First-principles data

Y<sub>2</sub>MoO<sub>6</sub> (I4<sub>1</sub>/acd, tetragonal) by r²SCAN → dE_g/dP -49.5 meV/GPa, calculated derivative of the band gap with respect to ln V 6.06 eV, calculated logarithmic volume derivative of the minimum direct bandgap 5.45 eV, bulk modulus (K) 122 GPa
Mn<sub>2</sub>FeSi (Pmmm, orthorhombic) by r²SCAN → R at λ = 450 nm 53 %, R at λ = 550 nm 60 %, R at λ = 633 nm 56 %, R at λ = 650 nm 57 %
Y<sub>4</sub>Pt<sub>3</sub>Cu (Pmm2, orthorhombic) by r²SCAN → Pt–Cu nearest-neighbor distance 2.71 Å, Y–Pt nearest-neighbor distance 2.85 Å
BiIn<sub>2</sub>S<sub>4</sub> (Imma, orthorhombic) by r²SCAN+rVV10 → unscreened intraband plasma energy 3.17 eV, smallest principal Drude plasma energy ħω_p 2.75 eV, lowest plasmon excitation energy 1.19 eV, optical transparency window width ΔE above the plasmon 0.00 eV, solar absorptance at zero transmittance 70 %, visible transmittance T<sub>vis</sub> at a film thickness of 10 nm 69 %
SrPdTl<sub>2</sub> (Cmcm, orthorhombic) by r²SCAN → Pd 4d PDOS per atom integrated over occupied states 9.4, occupied Pd 4d band centre relative to E<sub>F</sub> -2.86 eV, Tl 6s PDOS per atom integrated over occupied states 1.5, occupied Tl 6s band centre relative to E<sub>F</sub> -6.56 eV, Tl 6p PDOS per atom integrated over occupied states 2.1, occupied Tl 6p band centre relative to E<sub>F</sub> -2.38 eV
Rb<sub>2</sub>TcH<sub>9</sub> (P-62m, hexagonal) by r²SCAN → V/N 14 Å³/atom
Zr<sub>4</sub>VFe<sub>5</sub> (P4/mmm, tetragonal) by r²SCAN → K<sub>0</sub> 115 GPa
Na2LiPuCl6 (R3) by r²SCAN+U → calculated E<sub>g</sub> (direct) 2.05 eV, calculated band gap in the presence of spin-orbit coupling 1.89 eV
C17H13BrN4O2S (P-1) by r²SCAN+rVV10 shifted to the HSE06 gap → refractive index for 589 nm light polarised at an angle of 27° to the a-axis 1.60, index of refraction at 589 nm along a principal axis tilted 51° from b 2.04, n at 589 nm along the indicatrix axis 23° from the crystallographic c axis 2.25
Ag<sub>3</sub>In<sub>2</sub>Sn<sub>2</sub> (C2/m, monoclinic) by r²SCAN → calculated band gap in the presence of spin-orbit coupling 0.00 eV
alpha-CrF<sub>4</sub> (P4<sub>2</sub>/mnm, tetragonal) by r²SCAN+U+rVV10 → magnetic moment per atom 0.0 Bohr magnetons per atom
Tl<sub>2</sub>InPuBr<sub>8</sub> (P2/m, monoclinic) by r²SCAN+rVV10 shifted to the HSE06 gap → refractive index extrapolated to infinite wavelength 1.92, high-frequency dielectric constant 3.69, index of refraction at 589 nm 1.97, Δn(λ → ∞) 0.126, birefringence Δn at 589 nm 0.146, constringence 24